formula	theory	remark	energy of a surface-bond-breaking form relative to the ground-state intact form [eV]
Ru_3 supported on CH$_{3}$-passivated Si(111), every top-layer Si atom capped by a single CH$_{3}$	r2SCAN+rVV10	this method missed its lab check; reactions weren't searched for, so a lower one may exist	0.41
a 6-atom W cluster on monolayer MoTe2	r2SCAN+rVV10	this method missed its lab check; reactions weren't searched for, so a lower one may exist	-11.70
supported Re_3 cluster on bare m-HfO$_{2}$($\bar{1}$11)	r2SCAN+rVV10	this method missed its lab check; reactions weren't searched for, so a lower one may exist	-0.29